First-principles data

Formula	Space group	Theory	Remark	Result	experiment
NiFe2Zr8	C2/m, no. 12	r2SCAN	-	enthalpy of formation 0.00 eV/atom	-
titanium dioxide(H)	-	r2SCAN	-	hole eff. mass (ab plane) 2.5 mₑ; mh* (∥ c) 4.5 mₑ	TiO2 (anatase, I41/amd): hole mass 0.8 m_e
Ag5CdCl12	P-1	r2SCAN+rVV10 shifted to the HSE06 gap	-	computed absorption threshold measured from the band-gap energy 0.02 eV; energy at which direct absorption first reaches 10 per micrometre 1.60 eV; α at 589 nm (direct transitions only) 7.9 per μm; photovoltaic efficiency limit of a 0.5 μm film from direct optical transitions 32.1 %	-
C12H13F3N2O4	P2_1, no. 4	r2SCAN+rVV10 shifted to the HSE06 gap	-	energy at which direct absorption first reaches 1 per micrometre 5.38 eV; computed absorption threshold measured from the band-gap energy 0.00 eV; energy at which direct absorption first reaches 10 per micrometre 5.53 eV; α at 589 nm (direct transitions only) 0.00 per μm; photovoltaic efficiency limit of a 0.5 μm film from direct optical transitions 0.0 %	-
Ta3NbMn8	P3m1	r2SCAN	-	G 112 GPa; elastic modulus 255 GPa; negative ratio of transverse to axial strain 0.14; calculated density 10.4 g/cm^3; bulk modulus (K) 118 GPa; elastic anisotropy index Aᵁ 0.04	-
In3Te	P6_3/mmc, no. 194	r2SCAN+rVV10	-	average atomic basin volume of indium from Bader analysis 26.4 Å³; average atomic basin volume of tellurium from Bader analysis 35.4 Å³	-
GaPdRuZr	I-4m2, no. 119	r2SCAN	-	absorptive part of the interband relative permittivity at 3 eV 19; absorptive part of the interband relative permittivity at 5 eV 15	-
KLi2VS4	Ama2	r2SCAN+rVV10 shifted to the HSE06 gap	-	RI at 589 nm (along a) 2.34; b-axis refractive index at 589 nm 2.36; refractive index along the c axis at 589 nm 2.41	-
Na2BiSnCl8	P2/m	HSE06	-	largest sphere-integrated Sn moment magnitude 0.25 Bohr magnetons; largest sphere-integrated Cl moment magnitude 0.12 Bohr magnetons	-
NbTiSe4	C2/m, no. 12	r2SCAN+rVV10	-	bulk modulus B0 41 GPa	-
Sn5Sb4As	I4/mmm, no. 139	r2SCAN+rVV10	-	absorptive part of the interband relative permittivity at 3 eV 6.8; absorptive part of the interband relative permittivity at 5 eV 2.6	-
Bi2PdSr4Sb2	C2/m, no. 12	r2SCAN+rVV10	-	interband threshold energy Eib 0.35 eV; absorptance averaged over the solar spectrum in the opaque limit 52 %; light transmittance τv of a 10 nm layer 29 %; hyperbolic bandwidth 0.00 eV; absorptive part ε2 of the interband dielectric function averaged from 800 to 2500 nm 14	-
In2HgTe2Se2	P1, no. 1	r2SCAN+rVV10	-	Hg 5d orbital occupancy per atom 10; Hg 5d-band center vs. VBM (occupied states) -6.66 eV; In 5s orbital occupancy per atom 1.1; In 5s-band center vs. VBM (occupied states) -5.92 eV; In 5p orbital occupancy per atom 1.7; Te 5s orbital occupancy per atom 1.8	-
Sr3BiAlO6	P21/c	r2SCAN	-	mean Bader charge on strontium atoms 1.58 e; mean Bader charge on bismuth atoms 1.65 e; mean Bader charge on aluminum atoms 2.57 e; mean Bader charge on oxygen atoms -1.50 e	-
Ni2LaSi	P6_3/mmc, no. 194	r2SCAN	-	average atomic basin volume of lanthanum from Bader analysis 22.5 Å³; average atomic basin volume of nickel from Bader analysis 15.1 Å³; average atomic basin volume of silicon from Bader analysis 17.2 Å³	-
BiSn5In4	P4/mmm, no. 123	r2SCAN	-	enthalpy of formation 0.15 eV/atom	-
Pb2V3O9	Cc	HSE06	-	largest sphere-integrated V moment magnitude 0.71 Bohr magnetons	-
MgNi4Zn8	I4/mmm	r2SCAN	-	enthalpy of formation -0.21 eV/atom	-
Al3AuRh2	P4/mmm, no. 123	r2SCAN	metallic, and in good metals electrons carry most of the heat	bulk-to-shear modulus ratio 2.48; longitudinal speed of sound 5.46 km/s; speed of sound (transverse waves) 2.80 km/s; Debye sound velocity vD 3.13 km/s; Debye characteristic temperature 386 K; lower limit of lattice thermal conductivity 1.1 W m⁻¹ K⁻¹	-
K3CmSb2O6	P-3m1, no. 164	r2SCAN	-	modulus of the oxygen nuclear quadrupole coupling e²Qq/h 4.67 MHz; highest NQR transition frequency for O 1.39 MHz	-
Mg2Ag8Ga	C2/m	r2SCAN	-	Fermi-level DOS projected onto Ag 4d orbitals (per eV per Ag atom) 0.038; Fermi-level DOS projected onto Ga 4s orbitals (per eV per Ga atom) 0.083; Fermi-level DOS projected onto Ga 4p orbitals (per eV per Ga atom) 0.60	-
Mo3Zn3C	Fd-3m	r2SCAN	-	average atomic basin volume of molybdenum from Bader analysis 14.5 Å³; average atomic basin volume of zinc from Bader analysis 12.5 Å³; average atomic basin volume of carbon from Bader analysis 9.4 Å³	-
GaIn2	C2/m, no. 12	r2SCAN	-	lightness (L*) 95; a* -1; b* coordinate in CIELAB colour space -1; colour coordinate C* (CIELAB) 1	-
lutetium molybdate (Lu2Mo3O12)	P-42_1m, no. 113	HSE06	-	computed Eg (direct) 5.02 eV; computed E_gap with SO coupling 4.95 eV	-
Rh2NiK2O6	C2/m, no. 12	r2SCAN+U	-	mean Bader charge on potassium atoms 0.85 e; mean Bader charge on nickel atoms 1.33 e; mean Bader charge on rhodium atoms 1.55 e; mean Bader charge on oxygen atoms -1.02 e	-
CsNpP2O8	P-3, no. 147	r2SCAN	-	conduction-band density-of-states effective mass 14 mₑ; effective density of states at the conduction band edge at room temperature 1.3e+21 cm^-3; spacing of the two lowest conduction bands in the spin channel of the CBM 0.00 eV; energy separation to the opposite-spin conduction band minimum 0.57 eV; mh* 33 mₑ; valence band DOS mass 9.9 mₑ	-
SnRh2Ca	Fm-3m, no. 225	r2SCAN	-	dip position in the reflection spectrum 630 nm; reflectance at the dip minimum 40 %	-
ThTlLiS3	Cmcm, no. 63	r2SCAN+rVV10	-	computed Eg (direct) 2.97 eV; computed E_gap with SO coupling 2.65 eV	-
CoMoP	P2_1/m, no. 11	r2SCAN	-	plasma energy ħω_p 1.64 eV; root-mean-square Fermi velocity 1.85 ×10⁵ m/s; electrical resistivity times electron MFP 35.9 ×10⁻¹⁶ Ω m²; lowest plasma frequency ωp 1.09 eV; max. plasma freq. 2.12 eV; resistivity–mean free path product along the best axis 22.1 ×10⁻¹⁶ Ω m²	-
AlIn2Au8	Immm, no. 71	r2SCAN	-	Fermi-level DOS projected onto Au 5d orbitals (per eV per Au atom) 0.079; Fermi-level DOS projected onto In 5s orbitals (per eV per In atom) 0.12; Fermi-level DOS projected onto In 5p orbitals (per eV per In atom) 0.40; Fermi-level DOS projected onto Al 3p orbitals (per eV per Al atom) 0.31	-
PbCuTb	P6_3mc, no. 186	r2SCAN	-	bulk modulus B0 78 GPa	-
C24H26N2O14Zn2	P-1	r2SCAN+rVV10	-	C24 7.5 GPa; C25 -4.2 GPa; C26 -3.0 GPa; C34 6.8 GPa; C35 -20.5 GPa; C36 -5.7 GPa	-